Computed values

TiRuCN (space group P3m1) / DFT (PBEsol) / electronic DOS in a window of about ±0.2 eV centered on the Fermi energy 0.361 states/eV per atom / ⟨vF⟩ 3.953 10⁵ m/s / free-carrier plasma energy averaged over all directions 3.935 eV / unscreened plasma energy in the basal plane 4.364 eV / Drude ħω_p (c-axis component) 2.893 eV / directionally averaged resistivity–mean free path product 14.33 10⁻¹⁶ Ω m²
Ca2PI (space group R-3m), biaxial ε∥ = -2.4%, (11-20) plane / HSE06@PBE / calculated minimum direct band gap 2.603 eV
TiSiC2 (space group P3m1), +2.25% uniaxial deformation along [11-20] / r2SCAN meta-GGA / avg. transverse strain εT -0.721 %
FeP2 (space group Pnnm), on the lattice of RuP2 / WC / CBM effective mass 1.67 m₀